Calculated properties

crystal, system, theory, result
B-doped wurtzite GaN with B on 4.17% of cation sites, "(0001)-oriented film at +2% biaxial strain, single Ga₄₆B₂N₄₈ special quasirandom structure", r²SCAN+rVV10, effective coordination number of Ga 4.0; mean bond length of Ga 1.961 Å; effective coordination number of B 4.0; mean bond length of B 1.673 Å; effective coordination number of N 3.8; mean bond length of N 1.935 Å
zinc blende Ga0.75Sc0.25N with Y on 2.08% of the cation sites, "stress-free, one quasi-random Ga35Sc12YN48 cell", r²SCAN+rVV10, effective coordination number of Ga 4.0; mean bond length of Ga 1.961 Å; effective coordination number of Sc 4.0; mean bond length of Sc 2.069 Å; effective coordination number of Y 4.0; mean bond length of Y 2.191 Å
wurtzite-structure GaN containing 8.33 at.% calcium and 8.33 at.% hafnium relative to total cations, "(0001)-oriented film at 0% biaxial strain, single Ga₄₀Ca₄Hf₄N₄₈ special quasirandom structure", r²SCAN+rVV10, effective coordination number of Ga 3.9; mean bond length of Ga 1.953 Å; effective coordination number of Ca 4.0; mean bond length of Ca 2.264 Å; effective coordination number of Hf 4.1; mean bond length of Hf 2.057 Å
phosphorus-substituted GaN in the wurtzite structure at an anion-site concentration of 4.17%, "no applied stress or strain, modeled with a Ga₄₈P₂N₄₆ cell", r²SCAN+rVV10, effective coordination number of Ga 3.9; mean bond length of Ga 1.955 Å; effective coordination number of N 4.0; mean bond length of N 1.951 Å; effective coordination number of P 4.0; mean bond length of P 2.232 Å
layered hexagonal (held flat) GaN with Ca on 25% of the cation sites and Ti on 25% of the cation sites, "stress-free, one quasi-random Ga24Ca12Ti12N48 cell", r²SCAN+rVV10, effective coordination number of Ga 3.9; mean bond length of Ga 1.995 Å; effective coordination number of Ca 4.8; mean bond length of Ca 2.310 Å; effective coordination number of Ti 4.1; mean bond length of Ti 1.973 Å
wurtzite GaN, (0001) film at 0% biaxial strain, r²SCAN+rVV10, effective coordination number of Ga 4.0; mean bond length of Ga 1.944 Å; effective coordination number of N 4.0; mean bond length of N 1.944 Å
zinc blende GaN doped with 29.2% Sc on the cation sites, "0 GPa, Ga₃₄Sc₁₄N₄₈ quasirandom supercell, single configuration", r²SCAN+rVV10, effective coordination number of Ga 4.0; mean bond length of Ga 1.960 Å; effective coordination number of Sc 4.0; mean bond length of Sc 2.070 Å; effective coordination number of N 3.9; mean bond length of N 1.986 Å
La-doped wurtzite GaN with La on 41.7% of cation sites, "0 GPa, Ga₂₈La₂₀N₄₈ quasirandom supercell, single configuration", r²SCAN+rVV10, effective coordination number of Ga 3.8; mean bond length of Ga 1.979 Å; effective coordination number of La 4.0; mean bond length of La 2.387 Å; effective coordination number of N 3.0; mean bond length of N 2.042 Å
polar orthorhombic (Pca21) Hf₀.₅Zr₀.₅O₂ with Ga on 6.25% of the cation sites and compensating vacancies on 1.56% of the O sites, "in-plane lattice fixed to the polar phase's (001) plane at -1% biaxial strain, most stable orientation of this phase, one Hf₁₅Zr₁₅Ga₂O₆₃ special quasirandom structure", r²SCAN+rVV10, effective coordination number of Ga 5.1; mean bond length of Ga 1.968 Å; effective coordination number of Hf 6.7; mean bond length of Hf 2.122 Å; effective coordination number of Zr 6.6; mean bond length of Zr 2.130 Å
planar-constrained hexagonal h-GaN with 12.5% of the cations replaced by Mg and 12.5% by Hf, "0 GPa, Ga₃₆Mg₆Hf₆N₄₈ quasirandom supercell, single configuration", r²SCAN+rVV10, effective coordination number of Ga 3.8; mean bond length of Ga 1.969 Å; effective coordination number of Hf 4.5; mean bond length of Hf 2.084 Å; effective coordination number of Mg 4.3; mean bond length of Mg 2.101 Å
rocksalt (RS) GaN supercell with 12.5 substitutional Zn atoms per 100 cation sites and 4.17 compensating vacancies per 100 N sites, "0 GPa, Ga₄₂Zn₆N₄₆ quasirandom supercell, single configuration", r²SCAN+rVV10, effective coordination number of Ga 5.5; mean bond length of Ga 2.082 Å; effective coordination number of Zn 5.6; mean bond length of Zn 2.188 Å; effective coordination number of N 5.6; mean bond length of N 2.090 Å
wurtzite GaN with In on 16.7% of the cation sites, "(0001) film at -2% biaxial strain, one quasi-random Ga40In8N48 cell", r²SCAN+rVV10, effective coordination number of Ga 4.0; mean bond length of Ga 1.934 Å; effective coordination number of In 4.0; mean bond length of In 2.101 Å; effective coordination number of N 3.9; mean bond length of N 1.951 Å
"sphalerite-structure GaN:(Mg,Ti) with 12.5 at.% Mg and 12.5 at.% Ti relative to all cations", "0 GPa, Ga₃₆Mg₆Ti₆N₄₈ quasirandom supercell, single configuration", r²SCAN+rVV10, effective coordination number of Ga 4.0; mean bond length of Ga 1.948 Å; effective coordination number of Ti 3.9; mean bond length of Ti 1.920 Å; effective coordination number of Mg 4.0; mean bond length of Mg 2.047 Å
"layered hexagonal GaN alloyed with In (16.7% of the cation sublattice), flat layers imposed", "0 GPa, Ga₄₀In₈N₄₈ quasirandom supercell, single configuration", r²SCAN+rVV10, effective coordination number of Ga 3.4; mean bond length of Ga 1.941 Å; effective coordination number of In 4.3; mean bond length of In 2.149 Å; effective coordination number of N 3.4; mean bond length of N 1.963 Å
Sc-doped wurtzite GaN with Sc on 8.33% of cation sites, "(0001)-oriented film at 0% biaxial strain, single Ga₄₄Sc₄N₄₈ special quasirandom structure", r²SCAN+rVV10, effective coordination number of Ga 4.0; mean bond length of Ga 1.948 Å; effective coordination number of Sc 4.0; mean bond length of Sc 2.063 Å; effective coordination number of N 4.0; mean bond length of N 1.955 Å
"layered hexagonal GaN alloyed with La (16.7% of the cation sublattice), flat layers imposed", "pinned to the wurtzite polymorph's (0001) surface mesh, biaxial in-plane strain of +1%, cation disorder from a single Ga₄₀La₈N₄₈ SQS", r²SCAN+rVV10, effective coordination number of Ga 3.3; mean bond length of Ga 1.907 Å; effective coordination number of La 4.1; mean bond length of La 2.354 Å; effective coordination number of N 2.9; mean bond length of N 1.910 Å
Nd-doped wurtzite GaN with Nd on 25% of cation sites, "0 GPa, Ga₃₆Nd₁₂N₄₈ quasirandom supercell, single configuration", r²SCAN+rVV10, effective coordination number of Ga 3.9; mean bond length of Ga 1.970 Å; effective coordination number of Nd 4.0; mean bond length of Nd 2.317 Å; effective coordination number of N 3.5; mean bond length of N 1.999 Å
Y-doped wurtzite GaN with Y on 8.33% of cation sites, "(0001)-oriented film at +2% biaxial strain, single Ga₄₄Y₄N₄₈ special quasirandom structure", r²SCAN+rVV10, effective coordination number of Ga 4.0; mean bond length of Ga 1.970 Å; effective coordination number of Y 4.1; mean bond length of Y 2.226 Å; effective coordination number of N 3.9; mean bond length of N 1.979 Å
wurtzite GaN with Mg on 25% of the cation sites and Mo on 8.33% of the cation sites, "stress-free, one quasi-random Ga32Mg12Mo4N48 cell", r²SCAN+rVV10, effective coordination number of Ga 3.8; mean bond length of Ga 1.942 Å; effective coordination number of Mo 3.9; mean bond length of Mo 1.866 Å; effective coordination number of Mg 3.8; mean bond length of Mg 2.051 Å
"layered hexagonal GaN alloyed with La (33.3% of the cation sublattice), flat layers imposed", "pinned to the wurtzite polymorph's (0001) surface mesh, biaxial in-plane strain of +3%, cation disorder from a single Ga₃₂La₁₆N₄₈ SQS", r²SCAN+rVV10, effective coordination number of Ga 3.4; mean bond length of Ga 1.937 Å; effective coordination number of La 4.1; mean bond length of La 2.382 Å; effective coordination number of N 2.6; mean bond length of N 1.957 Å
wurtzite-structure GaN containing 25 at.% strontium and 25 at.% hafnium relative to total cations, "0 GPa, Ga₂₄Sr₁₂Hf₁₂N₄₈ quasirandom supercell, single configuration", r²SCAN+rVV10, effective coordination number of Ga 3.8; mean bond length of Ga 1.973 Å; effective coordination number of Sr 4.2; mean bond length of Sr 2.481 Å; effective coordination number of Hf 3.8; mean bond length of Hf 2.048 Å
"P21/c Hf₀.₅Zr₀.₅O₂ co-doped with 6.25% Gd and 6.25% Ga on the cation sublattice, charge-compensated by vacancies on 3.12% of O sites", "0 GPa, Hf₁₄Zr₁₄Gd₂Ga₂O₆₂ quasirandom supercell, single configuration", r²SCAN+rVV10, effective coordination number of Ga 4.7; mean bond length of Ga 1.965 Å; effective coordination number of O 3.3; mean bond length of O 2.124 Å
wurtzite GaN with Ca on 8.33% of the cation sites and Ti on 8.33% of the cation sites, "stress-free, one quasi-random Ga40Ca4Ti4N48 cell", r²SCAN+rVV10, effective coordination number of Ga 3.9; mean bond length of Ga 1.949 Å; effective coordination number of Ca 4.0; mean bond length of Ca 2.254 Å; effective coordination number of Ti 3.9; mean bond length of Ti 1.941 Å
"layered hexagonal GaN alloyed with In (33.3% of the cation sublattice), flat layers imposed", "pinned to the wurtzite polymorph's (0001) surface mesh, biaxial in-plane strain of 0%, cation disorder from a single Ga₃₂In₁₆N₄₈ SQS", r²SCAN+rVV10, effective coordination number of Ga 3.2; mean bond length of Ga 1.861 Å; effective coordination number of In 3.5; mean bond length of In 2.075 Å; effective coordination number of N 3.0; mean bond length of N 1.903 Å